Calculated properties

Cu₂Al₃ (space group P-3m1) | TM | density of states N(E) averaged over approximately E_F ± 0.2 eV: 0.238 states/eV per atom
TaNi₅ (space group Cmmm) | mBEEF | density of states N(E) averaged over approximately E_F ± 0.2 eV: 0.836 states/eV per atom
MoMn₂Al (space group Fm-3m), (001) in-plane biaxial strain of -1.5% | rVV10 | density of states N(E) averaged over approximately E_F ± 0.2 eV: 0.802 states/eV per atom | average band velocity magnitude at E_F: 2.340 10⁵ m/s | spin polarisation of the electronic states near the Fermi level: -75.61 % | largest local magnetic moment (spin contribution): 0.649 μB | strain-induced change in total energy: 6.671 meV per atom | average in-plane normal stress (+ tensile, − compressive): -5.403 GPa
Ca2Au (space group I4/mmm), on the lattice of Ca2Rh | r²SCAN (remark: doubtful) | density of states N(E) averaged over approximately E_F ± 0.2 eV: 0.668 states/eV per atom
CaCu₅ (space group F-43m) | rSCAN | density of states N(E) averaged over approximately E_F ± 0.2 eV: 0.482 states/eV per atom
MnP-type WP (space group Pnma), +4.5% biaxial strain in the (001) plane | HSE | density of states N(E) averaged over approximately E_F ± 0.2 eV: 0.307 states/eV per atom | strain-induced change in total energy: 57.28 meV per atom | average in-plane normal stress (+ tensile, − compressive): 13.02 GPa
Ti₂RuSi₂ (space group Immm) | r²SCAN | density of states N(E) averaged over approximately E_F ± 0.2 eV: 0.618 states/eV per atom
PdCu₅ (space group P-62m) | BEEF-vdW | density of states N(E) averaged over approximately E_F ± 0.2 eV: 0.345 states/eV per atom